r²SCAN run on low quartz (SiO2), H_i-V_Si, total spin moment of 1 μB in the 0 charge state and 0 μB in the -1 charge state, with a metastable structure in the -1 charge state (remark: such values missed their lab check) finished: emission bandwidth at 0 K for electron capture by a center of charge 0 = 0.56 eV
r2SCAN+rVV10 run on bare W(110), Mg atom (bonded to 2 C, and to 4 W of the surface) of intact adsorbed MgCp2, coverage 0.88 per nm² (remark: partly dissociated, with a bond stretched by over 18%) finished: r(Mg-C) = 2.25 Å, minimum Mg–W bond distance to the substrate = 2.79 Å, maximum Mg–W bond distance to the substrate = 3.00 Å, height along the surface normal, measured from the adsorbate-free slab's topmost heavy atom = 2.2 Å
rev-vdW-DF2 run on clean Au(111) single-crystal surface, ordered monolayer of the phosphonic acid C7H9O3P (R-PO(OH)2 → RPO3H* + ½ H2, R = benzyl), packing density 4.58 molecules/nm², 2 per supercell (remark: without the herringbone reconstruction) finished: average number of bonds to the surface = 2 per molecule, average O(molecule)–Au(surface) bond distance = 2.29 Å
r²SCAN run on cation-codoped polar orthorhombic HfO2 containing Al (6.25% of cation sites) and Ta (6.25% of cation sites), 0% biaxially strained (001) film, disorder represented by a single Hf28Al2Ta2O64 SQS, concerted polarization flip along the tetragonal pathway (remark: not checked against measurements; the tetragonal structure is distorted) finished: energy difference between the reversed and initial states at fixed dopant positions = 2.1 meV per formula unit, c-axis spontaneous polarization, half the polarization change on switching = 46.0 μC/cm²
r²SCAN run on amorphous In-Ga-Zn oxide (In:Ga:Zn = 5:1:3), O atom (bonded to 2 In and 2 Zn; 3.46 Å from the defect) at an O vacancy holding one H (charge -1; as H on metal; the missing O was bonded to 4 In; nearest metals In at 1.7 Å, In at 1.8 Å, In at 2.2 Å, In at 2.4 Å and Zn at 3.2 Å) (remark: such values missed their lab check; a learned potential made the glass; it may ionize in a larger cell; metals trap two of the electrons, and in HSE06 such forms are almost never as stable as charge +1; the sign means little, as η is near 1) finished: ¹⁷O quadrupolar coupling constant C_Q = 1.77 MHz, ηQ = 0.98
r2SCAN on HSE06 geometries run on wurtzite GaN, N_i-Fe_Ga, charge +2, spin 2, about C1 symmetry, nucleus: N with 1 N at 1.18 Å, 1 Fe at 1.96 Å and 1 Ga at 2.00 Å, part of the defect, 1.96 Å from the atom with the most spin (remark: may be spin-contaminated) finished: ¹⁴N quadrupole coupling constant e²qQ/h = 3.89 MHz, spin-up minus spin-down electron count in the atom's Voronoi cell = -0.103 electrons
HSE06 ΔSCF on r2SCAN+rVV10 geometries run on amorphous InGaZnO4 bearing 6.9 OH groups per square nanometer, C atom (in C7H11NZr; bonded to H, 2 C and Zr; one of 5 alike) of the adsorbed product of the step O-H* + O-Zr(C5H5)(NMe2)2* → (O)2Zr(C5H5)(NMe2)* + HNMe2 (earlier: ZrCp(NMe2)3 binds at O-H and loses NMe2 as HNMe2), surface coverage 0.86 nm⁻² (remark: its lab check passed, but had no case like this; one small patch, and a learned potential made the glass; the surface is metastable, as it has a lower form; the product may have lower forms) finished: C 1s core-level binding energy (CLBE, from the surface's pre-adsorption vacuum level, aligned to one measured peak) = 290.12 eV
HSE06 on r2SCAN+rVV10 geometries run on Sr-doped m-Hf0.5Zr0.5O2 (P21/c), 3.12 cat% Sr, with 1.56% compensating O vacancies, on a (111) polar-phase template at -1% epitaxial strain, in its own energetically favored orientation, one Zr16Hf15SrO63 quasirandom configuration (remark: not checked against measurements; the monoclinic phase is strongly distorted) finished: highest occupied state relative to that of the polar Pca2_1 film (anion alignment) = -0.02 eV, conduction-band-minimum shift from the polar Pca21 film's value, anion-aligned = 0.22 eV
RPBE//rev-vdW-DF2 run on reaction Ti(CH3CH(CH3)O)4* → Ti(CH3CH(CH3)O)3(CH3C(CH3)O)* + H* on Si-terminated C54-TiSi2(111) precovered with 4.4 I per nm², slab cell with a surface area of 1.82 nm² (remark: the reactant is unbound in this method, so this means little) finished: intrinsic activation energy of the surface step, from the adsorbed reactant = 2.38 eV
binary-encounter-Bethe (BEB) theory on G0W0 levels//ωB97X-D3(BJ) run on gaseous SnH2(OH), name: dihydrido(hydroxo)tin (remark: not checked against measurements) finished: Maxwellian-averaged ionization rate coefficient at an electron temperature of 2 eV = 3e-16 m³/s, Maxwellian-averaged ionization rate coefficient at an electron temperature of 3 eV = 2e-15 m³/s, Maxwellian-averaged ionization rate coefficient at an electron temperature of 5 eV = 1.2e-14 m³/s, Maxwellian-averaged ionization rate coefficient at an electron temperature of 10 eV = 5.5e-14 m³/s
r2SCAN molecular dynamics run on hydrogen-terminated silicon (110) surface (one H per topmost atom) after replacing 7.2 hydrogen atoms per square nanometer with fluorine, recoil ejection of SiF from the surface, single trajectory, recoil energy 8.874 eV, whole SiF group kicked along the outward surface normal, 3 Si–Si bonds to the surface, group's Si atom 1.33 Å below the topmost atom, 1.25 nm² cell, 0 K finished: maximum atomic displacement in the slab as the SiF clears the surface = 1.36 Å
binary-encounter-Bethe (BEB) theory on G0W0 levels//ωB97X-D3(BJ) run on gaseous SiEt(OMe)3, name: ethyltrimethoxysilane (remark: not checked against measurements) finished: total electron ionization cross section at 100 eV = 22.7 Å², total electron ionization cross section at 200 eV = 18.4 Å², total electron ionization cross section at 500 eV = 11.0 Å², total electron ionization cross section at 1000 eV = 6.68 Å²
r²SCAN run on zircon-type HfSiO4, V_O-La_Hf, energetically preferred configuration in each charge state (remark: not checked against measurements) finished: minimum principal component of the elastic dipole tensor, charge state +1, Fermi level at the valence band maximum (positive for expansion) = 16.0 eV, middle of the three eigenvalues of the elastic dipole P, charge state q = +1, Fermi level pinned at the VBM, P > 0 for expansion = 17.2 eV, maximum principal elastic dipole, charge +1, EF − E_VBM = 0 (positive for expansion) = 29.2 eV
HSE06 on r2SCAN geometries run on amorphous indium gallium zinc oxide with an atomic ratio of In:Ga:Zn = 1:4:1, Ga atom (bonded to 4 O at 1.80 to 1.90 Å) (the lower in coupling of 2 such), quenched structure 8, no defects (remark: such values missed their lab check; a learned potential made the glass) finished: NQCC C_Q for Ga-71 = -20.1 MHz
r2SCAN molecular dynamics run on fluorinated rutile SnO2(110), with 4.7 terminal F and 4.7 bridging F per nm², recoil ejection of F from the surface, topmost F, bonded to 1 surface Sn atom, initial velocity along the outward normal, 1.29 nm² supercell, T = 0 K (remark: not checked against measurements; not converged with the k-mesh) finished: Eth for recoil ejection = 4.53 eV, threshold recoil energy as a multiple of the removal energy without relaxation = 1.04
rev-vdW-DF2 run on hydroxylated α-Al2O3(0001) with a bridging OH density of 15.3 nm⁻², band of the O-H stretch of OH bonded to two Al (one mode per cell) at the reacting site after the step O-SiMe3* + Al2Me6 → O-Al2Me5* + SiMe4 (earlier: SiMe3(NMe2) binds at O-H and loses NMe2 as HNMe2), 1.4 nm² per periodic cell (remark: the product may have lower forms) finished: average length of the stretching bonds = 0.968 Å
PBEsol on HSE06 geometries run on ordered Hf0.5Zr0.5O2 in Pc, Sr_Hf-Si_Hf, spin-1/2 center of approximate C1 symmetry in the -1 charge state, polar o-phase, Hf and Zr ordered on alternate (001) planes (remark: this charge is never the stable one) finished: N↑ − N↓ summed over all Hf atoms = -0.01 electrons, N↑ − N↓ summed over all O atoms = 1.00 electrons, N↑ − N↓ summed over all Si atoms = 0.00 electrons, N↑ − N↓ summed over all Sr atoms = 0.01 electrons, N↑ − N↓ summed over all Zr atoms = 0.00 electrons
PBE0-D3(BJ) on r2SCAN+rVV10 geometries run on TiSi2O6 glass, reaction Ti-O + NH3 → Ti-NH2 + H-O of one molecule with one Ti-O bond, attack on Ti bonded to 5 O, cleaving one typical 1.93 Å bond to O that links 3 Ti, at 92° and 128° to that bond (remark: barely checked against measurements; a learned potential made the glass; other bonds change too; probably about 0.2 eV too low, to judge by coupled cluster on molecules; the search is unsure in glasses with a metal) finished: transition-state energy relative to the gas-phase molecule and pristine glass = 0.92 eV
harmonic transition-state theory on r2SCAN+rVV10//rev-vdW-DF2 run on reaction NiCp(NO)* → Ni(cyclo[CCHCHCHCH])(NO)* + H* on Ni-terminated δ-Ni2Si(100) (axes b < a < c) precovered with 4.8 I per nm², slab cell with a surface area of 1.05 nm² (remark: the same calculation in rev-vdW-DF2 missed its lab check on clean surfaces' barriers; may be too fast, as any rise to the separated fragments isn't counted) finished: log10(k1/s⁻¹), forward step, T = 200 °C = -0.7, log10(k1/s⁻¹), forward step, T = 300 °C = 1.7, log10(k1/s⁻¹), forward step, T = 400 °C = 3.5, decadic logarithm of the reactive sticking coefficient at 300 °C in the absence of blocking by the layer = -0.6
r2SCAN with HSE06 band edges run on α-AlF3, point defect Br_F, under the most favourable growth conditions for the dopant, Δμ_Br = -1.67 eV and Δμ_F = -5.17 eV relative to the elemental phases (remark: an unsure finite-size correction; not checked against measurements) finished: defect formation energy ΔHD,q (q = +4, EF = EV) = -2.58 eV, defect formation energy ΔHD,q (q = +3, EF = EV) = -3.14 eV, defect formation energy ΔHD,q (q = +2, EF = EV) = -2.82 eV
DD-r2SCAN run on ferroelectric orthorhombic HfO2, Sr_Hf-Sr_Hf, energetically preferred configuration in each charge state (remark: not checked against measurements) finished: minimum principal component of the elastic dipole tensor, charge state -2, Fermi level at the valence band maximum (positive for expansion) = 31.1 eV, middle of the three eigenvalues of the elastic dipole P, charge state q = -2, Fermi level pinned at the VBM, P > 0 for expansion = 44.2 eV, maximum principal elastic dipole, charge -2, EF − E_VBM = 0 (positive for expansion) = 54.7 eV
r2SCAN with HSE06 band edges run on corundum-type Ga2O3, point defect Ag_i (remark: a lower state may be missing; such peaks were too low in GaN) finished: luminescence band maximum for radiative capture of an electron by the defect with charge +2 = 1.59 eV
optB88-vdW//rev-vdW-DF2 run on AlH(CH3)F* dissociation to Al(CH3)F* + H* on the RuAl(110) surface exposing both Al and Ru (remark: this method puts whole depositions too far uphill) finished: reaction energy E_rxn, non-interacting separate adsorbates = 0.19 eV
PBEsol ΔSCF on r2SCAN+rVV10 geometries run on Ir(111) with a quarter monolayer of O adsorbed at fcc hollows in a (2×2) pattern, Cl atom (bonded to W, and to Ir of the surface; Cl-W 2.82 Å, Cl-surface Ir 2.34 Å) of intact adsorbed WOCl4, surface coverage 0.98 nm⁻² (remark: not checked against measurements; partly dissociated, with a bond stretched by over 18%; at best metastable, as a reacted form is lower; a bond of the surface opens) finished: Cl 2p3/2 binding energy shift relative to Cl bonded to W in gas-phase WOCl4 (work function of the adsorbate-free surface added) = -2.71 eV
BEEF-vdW on rev-vdW-DF2 geometries run on clean Cu(100) single-crystal surface, ordered monolayer of the alcohol C10H5F17O (R-OH → RO* + ½ H2, R = 1H,1H,2H,2H-perfluorodecyl) (remark: this kind of calculation missed its lab check) finished: coverage Γ of lowest E per molecule (tested at 2.25, 2.63 and 3.16) = 3.16 molecules/nm²
HSE run on rutile GeO2 in P42/mnm, Cd on Ge's site, net spin 1 μB at charge -1 and 0 μB at charge -2 (remark: such values missed their lab check) finished: structural relaxation energy of the q = -1 state from the atomic positions of the q = -2 state = 0.73 eV, HR factor, q = -1, starting at the q = -2 geometry = 10, effective phonon energy ħΩ in charge state -1, along the -1/-2 configuration coordinate = 61 meV, structural relaxation energy of the q = -2 state from the atomic positions of the q = -1 state = 0.78 eV, HR factor, q = -2, starting at the q = -1 geometry = 11, effective phonon energy ħΩ in charge state -2, along the -1/-2 configuration coordinate = 64 meV
ωB97M-V/SMD//B3LYP-D4 run on the aqueous cleavage of the Si-O bond of SiF3-OSi(OH)3 (a cluster model of SiO2) by H3PO4, 4 further explicit waters, etchant at 1 mol/L, associative path (remark: this method missed its lab check; the vibrations don't confirm a saddle) finished: ΔG‡ component at 25 °C from the electronic energy in vacuum = -28.9 kJ/mol, ΔΔG‡_solv (continuum model, 25 °C) = -11.1 kJ/mol, zero-point component ΔE_ZPE of the Gibbs activation energy at 25 °C = 13.9 kJ/mol, ΔH‡_thermal (25 °C, excl. ZPE) = -6.6 kJ/mol, entropic barrier −TΔS‡ at 25 °C = 73.5 kJ/mol
HSE run on a Ge vacancy near the interface of SiO2 on Si0.5Ge0.5(001) strained to Si, 9.1 Å into the Si0.5Ge0.5 from interface 2, at a site bonded to 2 Ge + 2 Si, Fermi level at the VBM of Si0.5Ge0.5, against Ge (remark: one site in one model; not converged with the cell's size; not checked against measurements) finished: E^f (q = -1) = 3.60 eV
r²SCAN run on amorphous InZnO_x (In/Zn = 1/2), Zn atom (neighbours O at 1.95, 1.98 and 2.04 Å; H at 1.67 Å; nearest metal Zn at 2.71 Å; 1.67 Å from the defect) at an O vacancy holding one H (charge -1; as H on metal; the missing O was bonded to 4 Zn; nearest metals Zn at 1.6 Å, Zn at 1.6 Å, Zn at 1.8 Å, Zn at 2.1 Å and Zn at 3.3 Å) (remark: not checked against measurements; a learned potential made the glass; it may ionize in a larger cell; metals trap two of the electrons, and in HSE06 such forms are almost never as stable as charge +1; without the cell's charged background, about 0.2 eV higher per unit of positive charge; with the core hole its sign may differ) finished: Zn 1s XPS binding energy shift (initial-state approximation) referenced to the mean of all Zn sites in the defect-free film = 0.56 eV, ΔEB(Zn 1s, initial state) with respect to the same site in the defect-free cell = 0.65 eV
r2SCAN-D4/SMD//B3LYP-D4 run on Si(GeH3)3-H cluster modelling SiGe, with its Si-H bond oxidized by H2O2 + NH3 in aqueous solution, +3 explicit H2O, [preassociated etchant] = 1 M, stepwise oxidation (remark: this method missed its lab check) finished: G_rel of the reactant complex (RC) at 25 °C, with the infinitely separated reactants set to zero = 27.6 kJ/mol, activation free energy from the separated reactants to the first transition state (Si–O bond formation) at 25 °C = 61.2 kJ/mol, free energy of the adduct intermediate relative to the isolated reactants at 25 °C = 45.8 kJ/mol, ΔG(25 °C) for separated reactants → TS2 (Si–H and O–O cleavage with H–O formation and H transfer) = 68.1 kJ/mol, relative Gibbs energy of the post-reaction complex (25 °C, separated reactants as zero) = -386.0 kJ/mol
optB88-vdW//rev-vdW-DF2 run on COOH on chd-precovered Ru(0001) (1.9 chd/nm²), 1.59 nm² cell, chd: 1,3-cyclohexadiene (remark: the same calculation in rev-vdW-DF2 missed its lab check on clean surfaces) finished: ΔEf (vs. H2O(g), CH4(g), H2(g)) = 0.95 eV
HSE06 on r2SCAN geometries run on In2O3 in the amorphous phase, O atom (bonded to 4 In; 2.70 Å from the defect) at an O vacancy with one H 2.6 Å away (charge -1; as H on metal; the missing O was bonded to 4 In; the metals nearest to the vacant site are In at 1.8 Å, In at 2.1 Å, In at 2.3 Å, In at 3.0 Å and In at 3.9 Å) (remark: such values missed their lab check; a learned potential made the glass; it may ionize in a larger cell; metals trap two of the electrons, and in HSE06 such forms are almost never as stable as charge +1; the sign means little, as η is near 1) finished: ¹⁷O quadrupolar coupling constant C_Q = 2.91 MHz